Computed values

LAK on r2SCAN geometries gives an O atom (bonded to 2 Ga and 1 Zn; 1.97 Å from the defect) at interstitial H (charge -1; as a hydroxyl; nearest metals Zn at 2.4 Å, Ga at 2.4 Å, Ga at 2.5 Å, In at 2.7 Å and Zn at 2.7 Å) in InGaZnO$_4$ quenched into the amorphous state at 270 K ps⁻¹ (remark: such values missed their lab check; a learned potential made the glass; the structure isn't a minimum in HSE06; it may ionize in a larger cell; metals trap two of the electrons, and in HSE06 such forms are almost never as stable as charge +1) an oxygen-17 quadrupolar coupling C_Q of 4.69 MHz.
r2SCAN+rVV10 gives an F atom (bonded to Si of the surface) of reacted XeF2 (split into Xe (with no bond to the surface), CH3F (with CH3 from the slab, with no bond to the surface) and F (on Si)) on amorphous SiO$_2$ with a surface Si-CH$_3$ density of 4.1 nm⁻² (0.69 nm⁻² coverage) (remark: one small patch, and a learned potential made the glass; other products may be lower) a distance from adsorbate F to the bonded surface Si atom of 1.59 Å and a height z (z = 0 at the top heavy atom of the adsorbate-free surface) of -0.1 Å.